DFT results

| compound | symmetry | system | theory | remark | result |
|---|---|---|---|---|---|
| Mo2RuTe4 | P-1 | (100) surface, 13.8 Å film | HSE06 hybrid DFT | doubtful: it includes the strain energy of another functional's geometry | γ_surf 0.21 J/m2 |
| ordered CaIrGa0.5Al0.5 | C2/c | (001) slab, 6.2 Å slab | DFT (PBEsol) | - | near-Fermi-level density of states (DOS, window half-width ≈ 0.2 eV) 0.507 states/eV per atom |
| Zn7S2Te5 | R3m | Se incorporated on the S sublattice (site 1 of 2), 25% Se-doped | DFT (PBEsol) | - | calculated max. energy gap near EF 0.367 eV; calculated HOMO-LUMO energy gap ΔEHL 0.367 eV |
| HfPdAgIn | F-43m | Cd substituting for In, 1 in 8 | r2SCAN+SOC | - | near-Fermi-level density of states (DOS, window half-width ≈ 0.4 eV) 0.405 states/eV per atom |
| Hf5C4N | I4/m | (001) slab, 9.2 Å slab | HSE06 hybrid DFT | - | work function 3.48 eV |
| Sr2CdO3 | P-3m1 | (10-10) slab, 9.2 Å slab | DFT (PBEsol) | - | ionization energy 4.09 eV |
| RuCo2Ni2Al5 | P4mm | (110) slab, 4.1 Å slab | DFT (PBEsol) | - | γ_surf 2.25 J/m2 |
| MnRu2As | Fm-3m | neutral Ru-on-Mn antisite, 32-atom host supercell, chemical potentials taken from the elemental phases | r2SCAN meta-GGA | - | E_form 1.92 eV |